V2O3F3 (space group P1, no. 1); r²SCAN+U; stiffness matrix element C45 -5.1 GPa; stiffness matrix element C46 -5.2 GPa; stiffness matrix element C56 14.0 GPa
Rb3SnBr6 (space group R-3, no. 148); r²SCAN+rVV10; stiffness matrix element C11 22.6 GPa; stiffness matrix element C12 8.5 GPa; stiffness matrix element C13 5.6 GPa; stiffness matrix element C33 6.5 GPa; stiffness matrix element C44 4.8 GPa; stiffness matrix element C14 -0.9 GPa
ZrPtAu (space group Cmcm, no. 63); DFT-r2SCAN; stiffness matrix element C11 315 GPa; stiffness matrix element C12 130 GPa; stiffness matrix element C13 86.9 GPa; stiffness matrix element C22 318 GPa; stiffness matrix element C23 124 GPa; stiffness matrix element C33 317 GPa
Ag2SnTe2Se (space group Cmc21, no. 36); r²SCAN+rVV10; stiffness matrix element C44 8.5 GPa; stiffness matrix element C55 11.1 GPa; stiffness matrix element C66 10.9 GPa
Rb6Ge2O7 (space group P21/c, no. 14); DFT-r2SCAN; stiffness matrix element C46 1.0 GPa
K3AuGe4 (space group Pmmn, no. 59); DFT-r2SCAN; stiffness matrix element C11 34.3 GPa; stiffness matrix element C12 13.5 GPa; stiffness matrix element C13 8.2 GPa; stiffness matrix element C22 27.7 GPa; stiffness matrix element C23 9.9 GPa; stiffness matrix element C33 87.2 GPa
praseodymium orthovanadate (space group P21/c, no. 14); DFT-r2SCAN; stiffness matrix element C11 225 GPa; stiffness matrix element C12 54.3 GPa; stiffness matrix element C13 66.5 GPa; stiffness matrix element C22 207 GPa; stiffness matrix element C23 73.5 GPa; stiffness matrix element C33 179 GPa
Sc4Ru2PdIn (space group R-3m, no. 166); DFT-r2SCAN; stiffness matrix element C11 182 GPa; stiffness matrix element C12 102 GPa; stiffness matrix element C13 91.8 GPa; stiffness matrix element C33 190 GPa; stiffness matrix element C44 44.2 GPa; stiffness matrix element C14 -7.0 GPa
Y8SiTe3Se3 (space group R-3m, no. 166); r²SCAN+rVV10; stiffness matrix element C11 115 GPa; stiffness matrix element C12 34.8 GPa; stiffness matrix element C13 47.1 GPa; stiffness matrix element C33 100 GPa; stiffness matrix element C44 50.8 GPa; stiffness matrix element C14 -18.7 GPa
CuC3N3H4Cl (space group P-1, no. 2); r²SCAN+rVV10; stiffness matrix element C44 9.9 GPa; stiffness matrix element C55 31.5 GPa; stiffness matrix element C66 13.8 GPa; stiffness matrix element C14 5.6 GPa; stiffness matrix element C15 41.4 GPa; stiffness matrix element C16 10.6 GPa
PtTe (space group R-3m); r²SCAN+rVV10; stiffness matrix element C11 109 GPa; stiffness matrix element C12 60.0 GPa; stiffness matrix element C13 32.5 GPa; stiffness matrix element C33 54.2 GPa; stiffness matrix element C44 1.5 GPa; stiffness matrix element C14 -2.5 GPa
Li4NbO4 (space group I4/m, no. 87); DFT-r2SCAN; stiffness matrix element C16 -8.9 GPa
BaMn3Ti18O38 (space group P-1, no. 2); r²SCAN+U; stiffness matrix element C24 1.9 GPa; stiffness matrix element C25 -9.1 GPa; stiffness matrix element C26 -12.1 GPa; stiffness matrix element C34 -10.9 GPa; stiffness matrix element C35 -4.6 GPa; stiffness matrix element C36 -9.7 GPa
FeCoNiPt (space group Pmmm, no. 47); DFT-r2SCAN; stiffness matrix element C44 126 GPa; stiffness matrix element C55 130 GPa; stiffness matrix element C66 169 GPa
Ba4TeSe2S (space group Imma, no. 74); r²SCAN+rVV10; stiffness matrix element C44 15.3 GPa; stiffness matrix element C55 15.3 GPa; stiffness matrix element C66 39.7 GPa
Sc2MgC (space group R-3m); DFT-r2SCAN; stiffness matrix element C11 170 GPa; stiffness matrix element C12 42.9 GPa; stiffness matrix element C13 15.9 GPa; stiffness matrix element C33 130 GPa; stiffness matrix element C44 26.5 GPa; stiffness matrix element C14 10.8 GPa
Sr2P2S6·10H2O (space group P-1, no. 2); r²SCAN+rVV10; stiffness matrix element C11 42.5 GPa; stiffness matrix element C12 28.7 GPa; stiffness matrix element C13 15.3 GPa; stiffness matrix element C22 41.7 GPa; stiffness matrix element C23 13.7 GPa; stiffness matrix element C33 61.5 GPa
C10H7Br2NO2 (space group P-1); r²SCAN+rVV10; stiffness matrix element C11 40.4 GPa; stiffness matrix element C12 2.3 GPa; stiffness matrix element C13 11.0 GPa; stiffness matrix element C22 18.6 GPa; stiffness matrix element C23 5.9 GPa; stiffness matrix element C33 30.5 GPa
C8H12N6NiO6 (space group P21/c, no. 14); r²SCAN+rVV10; stiffness matrix element C11 37.3 GPa; stiffness matrix element C12 27.0 GPa; stiffness matrix element C13 15.5 GPa; stiffness matrix element C22 51.4 GPa; stiffness matrix element C23 27.1 GPa; stiffness matrix element C33 23.8 GPa
Ni3Ti3Te2O16 (space group Cm, no. 8); r²SCAN+U; stiffness matrix element C46 -4.0 GPa
Y3InO (space group P63/mmc, no. 194); DFT-r2SCAN; stiffness matrix element C11 144 GPa; stiffness matrix element C12 38.7 GPa; stiffness matrix element C13 35.1 GPa; stiffness matrix element C33 155 GPa; stiffness matrix element C44 37.5 GPa
Sr6Ni5O15 (space group R32, no. 155); r²SCAN+U; stiffness matrix element C11 190 GPa; stiffness matrix element C12 69.0 GPa; stiffness matrix element C13 64.3 GPa; stiffness matrix element C33 290 GPa; stiffness matrix element C44 39.9 GPa; stiffness matrix element C14 -4.0 GPa
FeAl2 (space group Pnma, no. 62); DFT-r2SCAN; stiffness matrix element C11 226 GPa; stiffness matrix element C12 106 GPa; stiffness matrix element C13 19.5 GPa; stiffness matrix element C22 231 GPa; stiffness matrix element C23 31.0 GPa; stiffness matrix element C33 260 GPa
MgNbZnIn (space group Pmmm, no. 47); DFT-r2SCAN; stiffness matrix element C44 67.3 GPa; stiffness matrix element C55 74.0 GPa; stiffness matrix element C66 84.0 GPa